DFT results

- otherwise clean Ge(001)-2×1 with in-plane strain ε∥ = +1.5%, reaction SiH2* → SiH* + H* (decomposition of an adsorbed fragment; the group's H moves to a surface Ge atom that is bonded to its site) bridging neighbouring atoms of two dimers in one row (Ge and Ge), 2.64 nm² surface cell: RPBE//r2SCAN+rVV10 (remark: r2SCAN+rVV10 missed its lab check on barriers; a state with two lone dangling bonds may have a lower, spin-polarized form) E<sub>a</sub> 0.87 eV, reverse barrier 0.65 eV
- polar orthorhombic (Pca21) Hf0.5Zr0.5O2 with Gd on 6.25% of the cation sites, Ga on 6.25% of the cation sites and compensating vacancies on 3.12% of the O sites, stress-free, one quasi-random Hf14Zr14Gd2Ga2O62 cell, single domain, axis 1 the long one and 3 along the polarization as counted from fluorite: r2SCAN (remark: not checked against measurements) piezoelectric modulus e<sub>33</sub> -1.42 C m⁻², piezoelectric modulus e<sub>31</sub> -1.33 C m⁻², piezoelectric modulus e<sub>32</sub> -1.39 C m⁻², piezoelectric modulus e<sub>15</sub> -0.07 C m⁻², piezoelectric modulus e<sub>24</sub> 0.63 C m⁻²
- diamond cubic silicon, substitutional yttrium dopant, relaxed off-site Y configuration, -1 charge state: HSE06 (remark: from a small supercell, whose images affect the defect strongly) interatomic distance from Y to each of its 3 nearest Si among the neighbours of Y and of its original site 2.78 angstrom, interatomic distance between Y and the 4th nearest of the silicon atoms neighboring it or its starting position 2.87 angstrom
- non-crystalline Si<sub>2</sub>N<sub>2</sub>O, reaction Si-O + H2O → Si-OH + H-O of one molecule with one Si-O bond, cleavage of one 1.67 Å bond chosen for a low-lying product, between an attacked Si bonded to 2 O and 2 N and a leaving O bridging 2 Si at an angle of 89°: transition-state theory on r2SCAN+rVV10 (remark: not checked against measurements; a learned potential made the glass; the highest of 2 saddles; no tunnelling or back reaction) decadic logarithm of the kinetic prefactor in s⁻¹ with the zero-point vibrational term at 900 °C 13.7
- 4H-SiC (space group P63mc), Pt migration by the interstitial mechanism, path: the lowest for long-range travel within one plane, charge 0: r2SCAN (remark: not checked against measurements) lowest principal value of the migration dipole tensor, P<sub>saddle</sub> − ⟨P<sub>ground</sub>⟩ with the ground state averaged over its orientations (positive when it dilates the lattice) -10.0 eV, intermediate principal component of the activation elastic dipole, saddle point minus orientation-averaged ground state (positive if it expands the crystal) 3.0 eV, ΔP<sub>max</sub>, largest principal elastic dipole of the transition state after subtracting the orientation-averaged ground-state dipole (positive for dilatation of the crystal) 13.1 eV
- an O vacancy in amorphous In-Zn oxide (In:Zn = 1:1), mean over 3 sites with 4 In around the O site: HSE06 (remark: a learned potential made the glass; probably too shallow; leaves out levels buried in the valence band; some of its traps are shallow in r2SCAN, and may ionise in a larger cell) occupied defect Kohn–Sham eigenvalue relative to the CBM, charge 0 -0.87 eV
- a free-standing (101) film of 8 cation layers cut from polar orthorhombic (Pca21) ZrO2, polar axis c, with 3 HF taken up on each face per 37 Å² cell: r2SCAN+rVV10 (remark: not checked against measurements; it may have no barrier to the lower form; only metastable) mean bond length of F bound to 1 cation (at the polarization's positive face) 2.03 Å, mean Bader charge of F bound to 1 cation (at the polarization's positive face) -0.77 e, ⟨d<sub>M</sub>–F⟩ for μ_2-F at the positive polar surface 2.19 angstrom, mean QTAIM charge of F with 2 nearest-neighbour cations at the polarisation's positive face -0.78 e, ⟨d<sub>M</sub>–O⟩ for μ_3-O at the positive polar surface 2.09 angstrom, mean QTAIM charge of O with 3 nearest-neighbour cations at the polarisation's positive face -1.32 e
- 5-layer stack of BN in Ab Ca Ac Ba Ab stacking, sites labeled bottom to top, uppercase for anions and lowercase for cations: r2SCAN+rVV10 a (fixed at the monolayer value) 2.498 angstrom
- a-TiO<sub>2</sub> with an OH site density of 4.1 sites/nm², reaction [C4H9S]* + Ru(tmm)(CO)3 → [C4H9S]Ru(tmm)(CO)2* + CO (Ru(tmm)(CO)3 = tricarbonyl(trimethylenemethane)ruthenium) at a full inhibitor layer of butanethiol (bound by BuSH + OH* → C4H9S* + H2O; 2.7 per nm²), 1.46 nm² supercell: optB88-vdW//r2SCAN+rVV10 (remark: not checked against measurements; from a constrained structure, not a true saddle; one patch of a glass that a learned potential made) E<sub>TS</sub> relative to the separated reactants 0.50 eV, transition-state energy relative to the adsorbed state 1.45 eV
- O vacancy in a stack of orthorhombic Hf0.5Zr0.5O2 between TiN(111) electrodes, in Hf<sub>0.5</sub>Zr<sub>0.5</sub>O<sub>2</sub> (orthorhombic), d = 3.6 Å from the outer electrode plane at interface 2, bonded neighbors 2 Hf + 1 Zr, 6.3x10^13 cm^-2: HSE06 (remark: one site in one model; includes a false magnetism of the electrode; far spins add noise; not checked against measurements) formation energy with E<sub>F</sub> at the electrode Fermi level, relative to O<sub>2</sub> molecules 6.21 eV, gettering energy of this site's O into interior interstitial sites of the electrode (negative = favorable) 7.49 eV, ΔE(O at this site + existing V_N in electrode → O on the N site), negative if downhill 1.83 eV, relocation energy of oxygen from this site to the nearest interface (negative if favorable) 0.71 eV
- the gas-phase reaction GaMe2(NiPr2) → GaHMe2 + iPrN=CMe2: r2SCAN-D4//PBE0-D3(BJ) (remark: not checked against measurements) one-step enthalpic barrier at 298 K 118.1 kJ mol⁻¹
- tBuCOOH adsorbed on amorphous HfO2 with 6.7 OH per nm², molecular adsorption, coverage 0.84 nm⁻²: ωB97M-V//r2SCAN+rVV10 (remark: not checked against measurements; one small patch, and a learned potential made the glass; at best metastable, as a reacted form is lower in r2SCAN+rVV10) adsorption energy E<sub>ads</sub> (negative = exothermic) -1.59 eV
- CH<sub>3</sub>C(CH)O* + O* -> CH<sub>3</sub>C(C)O* + OH* on Ni (111): RPBE//rev-vdW-DF2 activation barrier from reactants adsorbed at infinite separation 1.38 eV
- clean Ru(0001) surface, Si atom (in ClSi; bonded to Cl, and to 3 Ru of the surface) of reacted Si2Cl6 (split into ClSi (on Ru), 3 × Cl (on Ru) and Cl2Si (on Ru)), θ = 0.99 nm⁻²: r2SCAN ΔSCF on r2SCAN+rVV10 geometries (remark: not checked against measurements; other products may be lower) Si 2p3/2 CLS (reference: Si bonded to 3 Cl and Si in Si<sub>2</sub>Cl<sub>6</sub> gas, adsorbate-free surface WF added) -4.30 eV, Si 2p3/2 BE shift due to initial-state effects (reference: Si attached to 3 Cl and one other Si in an isolated Si<sub>2</sub>Cl<sub>6</sub> molecule, after addition of the work function of the surface without adsorbate) -1.29 eV, final-state contribution to the Si 2p3/2 core-level shift relative to Si bonded to 3 Cl and Si in gas-phase Si<sub>2</sub>Cl<sub>6</sub> after adding the work function of the adsorbate-free surface -3.01 eV
- CuAl (space group C2/m, No. 12), vacancy on the copper sublattice, angle between the a and c axes of 125°: r2SCAN (remark: this method missed its lab check on diffusion in compounds) migration barrier along the a axis 1.47 eV, sum of defect formation energy and migration barrier along a, stoichiometric crystal at 300 °C 1.88 eV, b-axis migration barrier 1.47 eV, activation energy Q for diffusion ∥ b, defect formation energy plus migration barrier, stoichiometric compound at 300 °C 1.88 eV
- beta-silicon nitride, vanadium replacing silicon, charge +1, atom: N with 2 Si at 1.77 Å and 1 V at 1.80 Å, 1.8 Å from the defect: PBEsol ΔSCF on r2SCAN geometries (remark: such values missed their lab check; less sure, as charge may have moved towards the hole) nitrogen 1s core-electron binding energy minus its value at the same site in the defect-free lattice 0.68 eV, N 1s core-level binding energy shift relative to the average over N sites in the perfect crystal 0.78 eV
- Os (space group P63/mmc), dissolved Si: r2SCAN (remark: this method missed its lab check on differences between solutes) equilibrium E<sub>a</sub> for diffusion via vacancies, from the ground-state site 5.35 eV
- polar orthorhombic Hf<sub>0.5</sub>Zr<sub>0.5</sub>O<sub>2</sub> with Ce substituting for 6.25% of the cations, (111)-oriented film, ε = 0% (biaxial), one Hf<sub>15</sub>Zr<sub>15</sub>Ce<sub>2</sub>O<sub>64</sub> special quasirandom structure, monodomain, x1 along the long cell axis, x3 along P referenced to fluorite: LDA (remark: not checked against measurements) piezoelectric modulus e<sub>33</sub> -1.65 C m⁻², piezoelectric modulus e<sub>31</sub> -1.16 C m⁻², piezoelectric modulus e<sub>32</sub> -1.50 C m⁻², piezoelectric modulus e<sub>15</sub> -0.11 C m⁻², piezoelectric modulus e<sub>24</sub> 0.76 C m⁻²
- Σ33 [1-10](441) symmetrical tilt grain boundary in body-centered cubic tungsten: RPBE (remark: the same calculation in r2SCAN missed its lab check) GB energy 2.327 J/m^2
- CH<sub>2</sub>CHC* → CHCHC* + H* on the Ni/Si-terminated NiSi(010) surface (lattice parameters b < a < c): rev-vdW-DF2 (remark: this method missed its lab check) activation energy from the adsorbed reactant 1.29 eV
- Li–Sr pair (neutral atoms, isolated), lowest-energy electronic solution found, head-on encounter, energy as E<sub>CM</sub>: scalar-relativistic Hartree-Fock (remark: not checked against measurements) r<sub>min</sub>(E = 1 eV) 2.533 angstrom, r<sub>min</sub>(E = 3 eV) 1.948 angstrom, r<sub>min</sub>(E = 10 eV) 1.414 angstrom, r<sub>min</sub>(E = 30 eV) 1.071 angstrom, r<sub>min</sub>(E = 100 eV) 0.734 angstrom, r<sub>min</sub>(E = 300 eV) 0.501 angstrom
- unimolecular decomposition of AgCl(PH<sub>3</sub>)(g) to Ag(PH<sub>3</sub>)(g) and Cl(g): r2SCAN-D4//ωB97X-D3(BJ) (remark: not checked against measurements) bond dissociation energy at 0 K 4.36 eV
- gas-phase dissociation SnH(vinyl) → Sn(vinyl) + H: r2SCAN-D4//ωB97X-D3(BJ) (remark: not checked against measurements) bond dissociation energy at 0 K 2.55 eV
- CaZn<sub>11</sub> (space group I4<sub>1</sub>/amd, No. 141), r²SCAN geometry: r2SCAN + Boltzmann transport with a constant mean free path (remark: this method missed its lab check; the mean Hall coefficient's sign depends on the scattering that is assumed; the bands' parts of the mean Hall coefficient nearly cancel, so unequal scattering could change even its sign) normal Hall coefficient at 295 K (low field along a, negative for n-type conduction) 2.88 ×10⁻¹⁰ m³/C, low-field ordinary R<sub>H</sub> (295 K, H ∥ c) 2.16 ×10⁻¹⁰ m³/C, direction-averaged initial slope dρ_H/dB of the ordinary Hall resistivity at 295 K (negative if electron-like) 2.64 ×10⁻¹⁰ m³/C